Simulation summary

r²SCAN+rVV10 gives the reaction In(CH3)3(g) → In(CH3)2* + CH3* (dissociative adsorption; In(CH3)2 goes to the P atom and CH3 to the In atom) at two top atoms that face each other across a trough (bare In and bare P) on clean InP(110) (1.47 nm² cell) (remark: the saddle covers only a later part of the step; the saddle may be that of another motion) a In-P distance at the transition state (a bond that the reaction forms) of 2.57 Å, a C-In distance at the transition state (a bond that the reaction forms) of 2.20 Å and a In-C distance at the transition state (a bond that the reaction breaks) of 3.71 Å.